PBE0-D3(BJ) on r2SCAN+rVV10 geometries predicts that the reaction Ge-S + H2O → Ge-OH + H-S of one molecule with one Ge-S bond in amorphous GeS2 (at one 2.23 Å bond picked as typical, with the attacked Ge bonded to 4 S, and the leaving S to 2 Ge at an angle of 109° to the bond) (remark: barely checked against measurements; a learned potential made the glass; probably about 0.2 eV too low, to judge by coupled cluster on molecules) has a TS energy (relative to the isolated molecule and bare glass) of 0.88 eV. rev-vdW-DF2 gives adsorbed CH$_3$C on Si-terminated PtSi(011), with lattice axes ordered b < a < c (surface cell area 1.58 nm²) (remark: the surface itself rearranges; at best metastable in rev-vdW-DF2) a work function at a coverage of 5.1 per nm² of 3.69 eV, a Bader net charge per adsorbed species (mean) at 5.1/nm² of -1.19 e, a work function at a coverage of 8.2 per nm² of 3.85 eV and a Bader net charge per adsorbed species (mean) at 8.2/nm² of -1.38 e. TASK on r2SCAN geometries gives InGaZnO4 (R3m) with Nb on 11.1% of the Zn sites (1.4×10²¹ cm⁻³) (crystal with Ga and Zn in separate layers, periodic array of neutral dopants, at the undoped r2SCAN lattice, no spin-orbit coupling) (remark: the same calculation in HSE06 missed its lab check) a calculated energy gap change due to doping, between the band edges of host character of 0.162 eV. HSE06 on r2SCAN geometries predicts that an In atom (neighbours O at 2.06, 2.07, 2.10, 2.16 and 2.21 Å; nearest metal Ga at 2.99 Å; 2.66 Å from the defect) at an O vacancy (charge +1; the missing O was bonded to 2 In, 1 Ga and 1 Zn; nearest metals Zn at 1.7 Å, Ga at 1.9 Å, In at 2.3 Å, In at 2.7 Å and Zn at 3.8 Å) in amorphous InGaZnO4 of low density (5.53 g/cm³) (remark: a learned potential made the glass; this form is never the stable one in HSE06) has an integrated s spin density within the atom's PAW sphere of -0.001 electrons, a p-orbital spin population in the atom's PAW sphere of -0.001 electrons and a d spin density integrated over the atom's PAW sphere of 0.004 electrons. DD-r2SCAN gives interstitial Ir in alpha-quartz SiO2 (P3221) (net spin 0 μB at charge -1 and 1 μB at charge -2, in a metastable form at charge -2) (remark: such values missed their lab check) a Franck-Condon photoionization energy for electron release from charge -2 of 2.67 eV and a vertical emission energy for recombination of a valence band hole with the defect in charge state -2 of 7.91 eV. RPBE//r2SCAN+rVV10 gives the reaction PH3(g) → PH2* + H* (dissociative adsorption) at facing atoms of two dimer rows (bare Si and bare Si) on clean Si(001)-2×1 (2.36 nm² cell) (remark: not checked against measurements) an E$_{ads}$ before reaction (negative = bound) of -0.71 eV. HSE06 on r2SCAN+rVV10 geometries gives 2H-MoS$_2$ (P63/mmc) with a substitutional P_S density of 7.7×10²⁰ cm⁻³ (2.08% of the S sublattice) (neutral dopants periodically arranged in the layered bulk, cell fixed to the undoped r2SCAN+rVV10 one, spin-orbit interaction omitted) (remark: not checked against measurements) an ε$_v$ − ε$_F$ for the undoped host with a jellium background at matched hole concentration of 0.426 eV. rev-vdW-DF2//r2SCAN+rVV10 gives the reaction C2H5* + H2 → C2H6 + H* at a full inhibitor layer of iodoethane (bound by EtI → C2H5* + I*; 2.7 per nm²) on bare (111) face of copper (1.48 nm² supercell) (remark: r2SCAN+rVV10 missed its lab check on layers' densities and losses) a surface reaction barrier starting from the adsorbed state of 0.73 eV, an E$_{TS}$ relative to the separated reactants of 0.68 eV, a largest step barrier relative to a minimum on the path of 0.65 eV, an energy of the adsorbed products relative to the separated reactants of -1.29 eV, a net reaction energy with reactants and products at infinite separation of -0.98 eV and an energy of desorption of the volatile product of 0.30 eV.